Computed values

Crystal & Space group & Theory & Remark & Calculated Eg [eV] & experiment \\
\hline
BaSrCu2Se2F2 & P4mm & HSE & - & 2.53 & - \\
PuMg2As2 & P-3m1 & HSE & - & 0.00 & - \\
Sr4CaNb3O12 & Im-3m & r²SCAN & - & 0.00 & - \\
NiO2F & P-1 & HSE & - & 0.00 & - \\
Rh2TeSCl2 & Cm & HSE & - & 1.81 & - \\
ZrAu4Al2 & Pnma & r²SCAN & - & 0.00 & - \\
BaIrZnGa2 & P4/mmm & r²SCAN & - & 0.00 & - \\
Cs2AgScI6 & Fm-3m & HSE & - & 3.13 & - \\
KSr2IrH8 & P-3m1 & HSE & - & 2.88 & - \\
Li3PaSn2Te6 & C2/m & HSE & - & 1.09 & - \\
CsBa2SnS4Cl & I4/mcm & r2SCAN+rVV10 & - & 2.71 & CsBa2SnS4Cl (α, monoclinic): band gap = 2.6 eV \\
FrKAu2 & Amm2 & r²SCAN & - & 0.20 & - \\
Ni4AmO8 & C2/m & r2SCAN+U & - & 0.31 & - \\
AgMnAs2O7 & C2 & HSE & - & 1.50 & - \\
Rb2Tb2ZrS6 & C2/m & HSE & 4f levels left out & 2.80 & - \\
CaNi2O4 & P-1 & r2SCAN+U & - & 0.84 & - \\